Simulation summary

Q: What does PBEsol+SOC give for FeIr4Zn2Sn (space group P4/mmm)?
A: The magnetization M is 0.53 μ_B/atom.

Task: estimate the DSH result for SnIn<sub>2</sub>SrO<sub>6</sub> (space group R-3, rhombohedral).
Answer: calculated band gap 5.33 eV

Task: estimate the EAM (force field) result for Ni<sub>4</sub>PdFe (space group C2/m, monoclinic).
Answer: lowest Γ-point phonon frequency excluding acoustic modes (imaginary reported as negative) 131.7 cm-1

Q: What does r2SCAN give for CuNi<sub>2</sub>Rh<sub>4</sub>Co (space group P4mm, tetragonal) (remark: doubtful)?
A: The modulus of rigidity (Hill average) is 90.36 GPa, the VRH Young's modulus is 238.2 GPa, the elastic stiffness constant C<sub>11</sub> is 339.4 GPa, the elastic stiffness constant C<sub>12</sub> is 138.9 GPa, the elastic stiffness constant C<sub>13</sub> is 184.1 GPa and the elastic stiffness constant C<sub>33</sub> is 271.0 GPa.